Simulation summary

O-site N in amorphous Ga-Zn mixed oxide ([Ga]:[Zn] = 1:1), charge +1, as N bonded to an O, with O bonded to Zn at 2.04 Å, Zn at 2.12 Å, Zn at 2.13 Å, and N bonded to Ga at 1.95 Å, Zn at 2.02 Å, Ga at 2.03 Å | r2SCAN meta-GGA (remark: a learned potential made the glass; the holes would rather be in the valence band) | length of the O–N bond 1.517 Å | highest local vibrational mode frequency of the defect (harmonic, frozen host) 790 cm-1 | Bader charge q_Bader of that O -0.89 e | Bader charge q_Bader of that N -0.89 e
N on O's site in amorphous In-Zn oxide (In:Zn = 2:1), charge +1, as N bonded to an O, with O bonded to Zn at 2.08 Å, In at 2.10 Å, and N bonded to In at 2.16 Å, In at 2.19 Å, In at 2.20 Å | r2SCAN meta-GGA (remark: a learned potential made the glass) | length of the O–N bond 1.464 Å | highest local vibrational mode frequency of the defect (harmonic, frozen host) 860 cm-1 | Bader charge q_Bader of that O -0.85 e | Bader charge q_Bader of that N -0.83 e
N_O defect in a-In-Ga-Zn-O with a cation ratio of In:Ga:Zn = 1:2:1, charge +1, as N bonded to an O, with O bonded to Ga at 1.94 Å, In at 2.22 Å, and N bonded to Zn at 2.03 Å, Ga at 2.10 Å, In at 2.28 Å, In at 2.32 Å | r2SCAN meta-GGA (remark: a learned potential made the glass; the holes would rather be in the valence band) | length of the O–N bond 1.582 Å | highest local vibrational mode frequency of the defect (harmonic, frozen host) 705 cm-1 | Bader charge q_Bader of that O -0.92 e | Bader charge q_Bader of that N -0.96 e
N_O defect in a-In-Ga-Zn-O with a cation ratio of In:Ga:Zn = 2:1:3, charge +1, as N bonded to an O, with O bonded to Ga at 2.00 Å, Zn at 2.02 Å, and N bonded to Zn at 1.94 Å, Zn at 1.97 Å, In at 2.13 Å | r2SCAN meta-GGA (remark: a learned potential made the glass) | length of the O–N bond 1.514 Å | highest local vibrational mode frequency of the defect (harmonic, frozen host) 796 cm-1 | Bader charge q_Bader of that O -0.91 e | Bader charge q_Bader of that N -0.86 e
O-site N in amorphous In-Zn mixed oxide ([In]:[Zn] = 5:1), charge +1, as N bonded to an O, with O bonded to Zn at 1.90 Å, In at 2.31 Å, and N bonded to In at 2.19 Å, In at 2.23 Å, In at 2.24 Å | r2SCAN meta-GGA (remark: a learned potential made the glass; the holes would rather be in the valence band) | length of the O–N bond 1.485 Å | highest local vibrational mode frequency of the defect (harmonic, frozen host) 787 cm-1 | Bader charge q_Bader of that O -0.89 e | Bader charge q_Bader of that N -0.80 e
low-density amorphous InGaZnO4 (5.53 g/cm³) with one O atom replaced by N, charge +1, as N bonded to an O, with O bonded to In at 2.08 Å, Zn at 2.37 Å, and N bonded to Ga at 1.95 Å, Zn at 2.07 Å, In at 2.14 Å | r2SCAN meta-GGA (remark: a learned potential made the glass) | length of the O–N bond 1.473 Å | highest local vibrational mode frequency of the defect (harmonic, frozen host) 849 cm-1 | Bader charge q_Bader of that O -0.84 e | Bader charge q_Bader of that N -0.84 e
N on O's site in amorphous In-Zn oxide (In:Zn = 1:1), charge +1, as N bonded to an O, with O bonded to In at 2.13 Å, In at 2.20 Å, In at 2.29 Å, and N bonded to In at 2.08 Å, In at 2.19 Å, In at 2.21 Å | r2SCAN meta-GGA (remark: a learned potential made the glass) | length of the O–N bond 1.568 Å | highest local vibrational mode frequency of the defect (harmonic, frozen host) 762 cm-1 | Bader charge q_Bader of that O -0.92 e | Bader charge q_Bader of that N -0.92 e
O-site N in amorphous Ga-Zn mixed oxide ([Ga]:[Zn] = 2:1), charge +1, as N bonded to an O, with O bonded to Ga at 1.98 Å, Zn at 2.13 Å, and N bonded to Ga at 1.89 Å, Ga at 1.91 Å, Zn at 2.34 Å | r2SCAN meta-GGA (remark: a learned potential made the glass) | length of the O–N bond 1.530 Å | highest local vibrational mode frequency of the defect (harmonic, frozen host) 801 cm-1 | Bader charge q_Bader of that O -0.92 e | Bader charge q_Bader of that N -0.94 e
N on O's site in amorphous In-Ga-Zn oxide (In:Ga:Zn = 4:1:1), charge +1, as N bonded to an O, with O bonded to In at 2.09 Å, In at 2.56 Å, and N bonded to In at 2.13 Å, In at 2.14 Å, In at 2.22 Å | r2SCAN meta-GGA (remark: a learned potential made the glass) | length of the O–N bond 1.529 Å | highest local vibrational mode frequency of the defect (harmonic, frozen host) 752 cm-1 | Bader charge q_Bader of that O -0.86 e | Bader charge q_Bader of that N -0.91 e
N on O's site in amorphous In-Ga-Zn oxide (In:Ga:Zn = 2:1:2), charge +1, as N bonded to an O, with O bonded to Ga at 2.14 Å, In at 2.28 Å, In at 2.34 Å, and N bonded to Zn at 1.94 Å, Ga at 1.95 Å, Zn at 1.97 Å | r2SCAN meta-GGA (remark: a learned potential made the glass) | length of the O–N bond 1.514 Å | highest local vibrational mode frequency of the defect (harmonic, frozen host) 793 cm-1 | Bader charge q_Bader of that O -0.91 e | Bader charge q_Bader of that N -0.88 e
N_O defect in a-In-Ga-Zn-O with a cation ratio of In:Ga:Zn = 5:1:3, charge +1, as N bonded to an O, with O bonded to In at 2.23 Å, In at 2.27 Å, In at 2.56 Å, and N bonded to In at 2.15 Å, In at 2.16 Å | r2SCAN meta-GGA (remark: a learned potential made the glass; in a larger cell the conduction band may take its electrons) | length of the O–N bond 1.535 Å | highest local vibrational mode frequency of the defect (harmonic, frozen host) 662 cm-1 | Bader charge q_Bader of that O -0.89 e | Bader charge q_Bader of that N -0.79 e
N on O's site in amorphous In-Zn oxide (In:Zn = 1:3), charge +1, as N bonded to an O, with O bonded to Zn at 1.97 Å, Zn at 2.03 Å, Zn at 2.13 Å, and N bonded to Zn at 2.00 Å, Zn at 2.03 Å, In at 2.13 Å | r2SCAN meta-GGA (remark: a learned potential made the glass) | length of the O–N bond 1.553 Å | highest local vibrational mode frequency of the defect (harmonic, frozen host) 716 cm-1 | Bader charge q_Bader of that O -0.92 e | Bader charge q_Bader of that N -0.88 e
N_O defect in a-In-Ga-Zn-O with a cation ratio of In:Ga:Zn = 1:1:4, charge +1, as N bonded to an O, with O bonded to Ga at 1.90 Å, Zn at 2.00 Å, and N bonded to Ga at 1.95 Å, Zn at 1.98 Å, In at 2.22 Å | r2SCAN meta-GGA (remark: a learned potential made the glass) | length of the O–N bond 1.539 Å | highest local vibrational mode frequency of the defect (harmonic, frozen host) 728 cm-1 | Bader charge q_Bader of that O -0.93 e | Bader charge q_Bader of that N -0.89 e
O-site N in amorphous In-Ga mixed oxide ([In]:[Ga] = 2:1), charge +1, as N bonded to an O, with O bonded to In at 2.22 Å, In at 2.50 Å, and N bonded to Ga at 2.05 Å, In at 2.16 Å, In at 2.32 Å | r2SCAN meta-GGA (remark: a learned potential made the glass) | length of the O–N bond 1.515 Å | highest local vibrational mode frequency of the defect (harmonic, frozen host) 755 cm-1 | Bader charge q_Bader of that O -0.87 e | Bader charge q_Bader of that N -0.89 e
N_O defect in a-In-Ga-Zn-O with a cation ratio of In:Ga:Zn = 10:1:1, charge +1, as N bonded to an O, with O bonded to Ga at 1.96 Å, In at 2.19 Å, and N bonded to Ga at 1.90 Å, Zn at 2.01 Å, In at 2.17 Å | r2SCAN meta-GGA (remark: a learned potential made the glass) | length of the O–N bond 1.584 Å | highest local vibrational mode frequency of the defect (harmonic, frozen host) 773 cm-1 | Bader charge q_Bader of that O -0.90 e | Bader charge q_Bader of that N -0.96 e
N_O defect in a-In-Ga-Zn-O with a cation ratio of In:Ga:Zn = 5:1:6, charge +1, as N bonded to an O, with O bonded to Zn at 1.99 Å, Zn at 2.04 Å, In at 2.49 Å, and N bonded to In at 2.14 Å, In at 2.14 Å, Zn at 2.17 Å | r2SCAN meta-GGA (remark: a learned potential made the glass) | length of the O–N bond 1.513 Å | highest local vibrational mode frequency of the defect (harmonic, frozen host) 751 cm-1 | Bader charge q_Bader of that O -0.87 e | Bader charge q_Bader of that N -0.82 e
N_O defect in a-In-Ga-Zn-O with a cation ratio of In:Ga:Zn = 3:2:1, charge +1, as N bonded to an O, with O bonded to Ga at 1.87 Å, Zn at 2.03 Å, and N bonded to Ga at 1.98 Å, In at 2.19 Å, In at 2.26 Å | r2SCAN meta-GGA (remark: a learned potential made the glass) | length of the O–N bond 1.544 Å | highest local vibrational mode frequency of the defect (harmonic, frozen host) 750 cm-1 | Bader charge q_Bader of that O -0.94 e | Bader charge q_Bader of that N -0.86 e
N on O's site in amorphous In-Ga oxide (In:Ga = 1:5), charge +1, as N bonded to an O, with O bonded to Ga at 1.98 Å, In at 2.15 Å, Ga at 2.19 Å, and N bonded to Ga at 1.93 Å, Ga at 2.03 Å, Ga at 2.10 Å | r2SCAN meta-GGA (remark: a learned potential made the glass) | length of the O–N bond 1.562 Å | highest local vibrational mode frequency of the defect (harmonic, frozen host) 770 cm-1 | Bader charge q_Bader of that O -0.91 e | Bader charge q_Bader of that N -0.97 e
O-site N in amorphous In-Ga mixed oxide ([In]:[Ga] = 3:1), charge +1, as N bonded to an O, with O bonded to In at 2.07 Å, In at 2.53 Å, and N bonded to In at 2.10 Å, In at 2.11 Å, In at 2.18 Å | r2SCAN meta-GGA (remark: a learned potential made the glass) | length of the O–N bond 1.472 Å | highest local vibrational mode frequency of the defect (harmonic, frozen host) 893 cm-1 | Bader charge q_Bader of that O -0.85 e | Bader charge q_Bader of that N -0.90 e
N_O defect in a-In-Ga-Zn-O with a cation ratio of In:Ga:Zn = 1:4:1, charge +1, as N bonded to an O, with O bonded to Ga at 1.92 Å, Zn at 2.50 Å, and N bonded to Ga at 1.88 Å, Zn at 1.92 Å, Ga at 1.99 Å | r2SCAN meta-GGA (remark: a learned potential made the glass) | length of the O–N bond 1.501 Å | highest local vibrational mode frequency of the defect (harmonic, frozen host) 836 cm-1 | Bader charge q_Bader of that O -0.87 e | Bader charge q_Bader of that N -0.94 e
O-site N in amorphous In-Zn mixed oxide ([In]:[Zn] = 1:5), charge +1, as N bonded to an O, with O bonded to In at 2.08 Å, In at 2.24 Å, and N bonded to Zn at 1.94 Å, Zn at 1.97 Å, Zn at 2.02 Å | r2SCAN meta-GGA (remark: a learned potential made the glass; in a larger cell the conduction band may take its electrons) | length of the O–N bond 1.537 Å | highest local vibrational mode frequency of the defect (harmonic, frozen host) 729 cm-1 | Bader charge q_Bader of that O -0.92 e | Bader charge q_Bader of that N -0.85 e
N_O defect in a-In-Ga-Zn-O with a cation ratio of In:Ga:Zn = 3:1:1, charge +1, as N bonded to an O, with O bonded to In at 2.08 Å, In at 2.19 Å, and N bonded to In at 2.17 Å, In at 2.18 Å, In at 2.23 Å | r2SCAN meta-GGA (remark: a learned potential made the glass) | length of the O–N bond 1.477 Å | highest local vibrational mode frequency of the defect (harmonic, frozen host) 868 cm-1 | Bader charge q_Bader of that O -0.88 e | Bader charge q_Bader of that N -0.87 e
N_O defect in a-In-Ga-Zn-O with a cation ratio of In:Ga:Zn = 4:2:3, charge +1, as N bonded to an O, with O bonded to Zn at 1.90 Å, Ga at 2.35 Å, In at 2.45 Å, and N bonded to Ga at 1.88 Å, Ga at 1.95 Å, In at 2.14 Å | r2SCAN meta-GGA (remark: a learned potential made the glass) | length of the O–N bond 1.539 Å | highest local vibrational mode frequency of the defect (harmonic, frozen host) 798 cm-1 | Bader charge q_Bader of that O -0.85 e | Bader charge q_Bader of that N -0.99 e
single N-for-O substitution in amorphous-phase In2O3, charge +1, as N bonded to an O, with O bonded to In at 2.10 Å, In at 2.41 Å, and N bonded to In at 2.15 Å, In at 2.16 Å, In at 2.26 Å | r2SCAN meta-GGA (remark: a learned potential made the glass) | length of the O–N bond 1.557 Å | highest local vibrational mode frequency of the defect (harmonic, frozen host) 694 cm-1 | Bader charge q_Bader of that O -0.87 e | Bader charge q_Bader of that N -0.87 e
N on O's site in amorphous In-Ga-Zn oxide (In:Ga:Zn = 3:1:2), charge +1, as N bonded to an O, with O bonded to Ga at 1.99 Å, In at 2.28 Å, and N bonded to In at 2.10 Å, In at 2.14 Å, In at 2.17 Å | r2SCAN meta-GGA (remark: a learned potential made the glass) | length of the O–N bond 1.540 Å | highest local vibrational mode frequency of the defect (harmonic, frozen host) 765 cm-1 | Bader charge q_Bader of that O -0.86 e | Bader charge q_Bader of that N -0.93 e
N on O's site in amorphous In-Ga-Zn oxide (In:Ga:Zn = 1:3:2), charge +1, as N bonded to an O, with O bonded to Ga at 1.91 Å, Zn at 2.05 Å, and N bonded to Ga at 1.92 Å, Ga at 1.92 Å, Ga at 1.99 Å | r2SCAN meta-GGA (remark: a learned potential made the glass) | length of the O–N bond 1.577 Å | highest local vibrational mode frequency of the defect (harmonic, frozen host) 765 cm-1 | Bader charge q_Bader of that O -0.86 e | Bader charge q_Bader of that N -0.99 e
N on O's site in amorphous Ga-Zn oxide (Ga:Zn = 5:1), charge +1, as N bonded to an O, with O bonded to Ga at 1.90 Å, Ga at 1.92 Å, Zn at 2.48 Å, and N bonded to Ga at 1.84 Å, Zn at 1.96 Å, Zn at 1.98 Å | r2SCAN meta-GGA (remark: a learned potential made the glass) | length of the O–N bond 1.490 Å | highest local vibrational mode frequency of the defect (harmonic, frozen host) 909 cm-1 | Bader charge q_Bader of that O -0.94 e | Bader charge q_Bader of that N -0.89 e
N_O defect in a-In-Ga-Zn-O with a cation ratio of In:Ga:Zn = 2:2:1, charge +1, as N bonded to an O, with O bonded to Ga at 1.95 Å, Zn at 2.06 Å, In at 2.29 Å, and N bonded to Ga at 1.91 Å, Ga at 2.22 Å, In at 2.25 Å | r2SCAN meta-GGA (remark: a learned potential made the glass) | length of the O–N bond 1.583 Å | highest local vibrational mode frequency of the defect (harmonic, frozen host) 719 cm-1 | Bader charge q_Bader of that O -0.94 e | Bader charge q_Bader of that N -0.94 e
N on O's site in amorphous Ga-Zn oxide (Ga:Zn = 1:5), charge +1, as N bonded to an O, with O bonded to Zn at 1.93 Å, Zn at 2.03 Å, and N bonded to Zn at 1.93 Å, Zn at 1.94 Å, Zn at 2.01 Å | r2SCAN meta-GGA (remark: a learned potential made the glass; the holes would rather be in the valence band) | length of the O–N bond 1.527 Å | highest local vibrational mode frequency of the defect (harmonic, frozen host) 775 cm-1 | Bader charge q_Bader of that O -0.89 e | Bader charge q_Bader of that N -0.88 e